First-principles data

Calculations on a (11-20)-oriented surface of Ca2AuO2Br [No. 166] (7.5-Å-thick slab) with DFT-r2SCAN yield a surface energy γ of 0.75 J/m2.
Calculations on a (001)-oriented surface of CaAg4P2 [No. 136] (10.2-Å-thick slab) with DFT-HSE06 (remark: doubtful: it includes the strain energy of another functional's geometry) yield a surface energy γ of 0.74 J/m2.